compound  space group  theory  result
MnPd4Pt  P2/m  r²SCAN  nearest neighbours (Mn–Pd) 2.72 Å; nearest neighbours (Pd–Pt) 2.73 Å
CaLu2  Fd-3m, cubic  r²SCAN  magnetic moment 0.24 μB/atom
CaCoP2O7  P21/c  r2SCAN+U  nearest neighbours (P–O) 1.51 Å; nearest neighbours (Co–O) 2.00 Å; nearest neighbours (Ca–O) 2.37 Å
Sc2Pd5Au  Pbam, orthorhombic  r²SCAN  plasma frequency 3.92 eV; rms Fermi velocity 6.49 ×10⁵ m/s; resistivity times mean free path 22.3 ×10⁻¹⁶ Ω m²; lowest plasma frequency 3.43 eV; highest plasma frequency 4.20 eV; resistivity times mean free path along best axis 20.0 ×10⁻¹⁶ Ω m²